Computed values

NbN (Pm-3m), on the lattice of NbO by rMS-RPBEl -> calculated electronic band gap 0.00 eV; vs expt.: unstrained NbN (phase not stated): band gap 0 eV (a metal, no gap)
Al3BP3As (Pmm2, #25), (001)-plane biaxial strain: +1.5% by r2SCAN meta-GGA (remark: doubtful) -> direction-averaged optical dielectric constant 8.571, n_avg (long-wavelength limit, mean over directions) 2.928